crystal, symmetry, theory, energy difference ΔE with respect to the Pbam phase [meV per atom]
inverse spinel dicadmium stannate, Imma, r2SCAN+D3(BJ)-ATM, 36.03